DFT results

Task: estimate the GGA-PBEsol result for orthorhombic In$_{3}$Al$_{2}$AsSb$_{4}$ (#44).
Answer: average volume per atom 31.0 A^3/atom

Q: What does r²SCAN give for triclinic ScAu$_{3}$O$_{6}$ (#2) (remark: doubtful: two programs disagree under PBEsol)?
A: The a-axis lattice constant is 4.366 Å and the mean nearest-neighbour distance is 1.994 Å.

Q: What does HSE give for tetragonal YbH$_{4}$P$_{2}$ (#141)?
A: The average volume per atom is 16.4 A^3/atom.

Task: estimate the r²SCAN result for monoclinic Bi$_{3}$As$_{5}$Te$_{6}$ (#6) ((001)-plane biaxial strain: -1%).
Answer: strain-induced change in total energy 1.266 meV/atom and average of the two in-plane principal stresses (tension taken as positive) -0.656 GPa

Task: estimate the r²SCAN result for InAl3SbAs3 (Pmm2).
Answer: v$_{L}$ (polycrystal) 5.132 km/s, S-wave velocity of the polycrystalline material 2.908 km/s and elastic Debye temperature θ$_{D}$ 325.9 K

Q: What does HISS give for TiNbAs (P4/nmm)?
A: The calculated band gap E$_{g}$ is 0.00 eV.

Q: What does HSE give for tetragonal Sr$_{2}$Sc$_{2}$O$_{5}$ (#123) (same cell size and shape as Sr$_{2}$Lu$_{2}$O$_{5}$)?
A: The CBM effective mass is 0.78 m_e.

Q: What does WC give for orthorhombic Ag$_{2}$BiScSe$_{4}$ (#38)?
A: The average volume per atom is 27.0 A^3/atom.

Q: What does r²SCAN give for trigonal Ti$_{3}$SbO$_{2}$ (#164) (6 GPa)?
A: The near-Fermi-level density of states (DOS, window half-width ≈ 0.2 eV) is 0.762 states/eV per atom.

Q: What does r²SCAN give for AuCu3 (P4/nmm)?
A: The ρ is 12.33 g/cm³, the mean nearest-neighbour distance is 2.517 Å, the a-axis lattice constant is 2.911 Å and the lattice parameter c is 12.32 Å.

Task: estimate the r2SCAN+D3(BJ) result for ZrTiS4 (C2/m).
Answer: VRH shear modulus G 28.61 GPa, isotropic Young's modulus in the Voigt–Reuss–Hill (VRH) scheme 69.67 GPa and ν (Hill average) 0.218

Task: estimate the SevenNet-0 (machine-learned potential) result for tetragonal Mg$_{4}$GaIn$_{5}$ (#123).
Answer: E$_{form}$ -0.05 eV/atom